[r2SCAN+rVV10] NbGa3(001) grown on HoRh(100): work of separation = 3.74 J/m², shortest distance across = 2.43 Å, contact potential = 0.47 eV